* tetragonal AgPt2Hf in No. 139: PBEsol cell volume per atom 16 A^3/atom